formula	system	functional	remark	result
OH-terminated amorphous SiO₂ (4.1 OH nm⁻²)	Mo(C6H6)2 adsorbed on a full inhibitor layer of bis(dimethylamino)dimethylsilane (bound by SiMe2(NMe2)2 + H* → SiC4H12N* + C2H7N; 2.1 per nm²), 1.45 nm² supercell	transition-state theory on optB88-vdW//r2SCAN+rVV10	not checked against measurements; a structure isn't fully relaxed; one patch of a glass that a learned potential made; the slab has a lower form; with estimated vibrations	molecular desorption activation energy from the local Arrhenius slope at 250 °C 0.89 eV; log10 of the first-order rate constant for molecular desorption in s⁻¹ at 150 °C 5.8; log10 of the first-order rate constant for molecular desorption in s⁻¹ at 250 °C 7.9; log10 of the first-order rate constant for molecular desorption in s⁻¹ at 350 °C 9.2
hydroxylated (-111) surface of monoclinic HfO₂ with terminal and bridging OH coverages of 2.3 and 2.3 nm⁻², respectively	HfCl4 adsorbed, 1.31 nm² supercell	transition-state theory on optB88-vdW//r2SCAN+rVV10	not checked against measurements	molecular desorption activation energy from the local Arrhenius slope at 250 °C 2.56 eV; log10 of the first-order rate constant for molecular desorption in s⁻¹ at 150 °C -12.8; log10 of the first-order rate constant for molecular desorption in s⁻¹ at 250 °C -7.0; log10 of the first-order rate constant for molecular desorption in s⁻¹ at 350 °C -3.0; log10 of the first-order rate constant for molecular desorption in s⁻¹ at 450 °C -0.2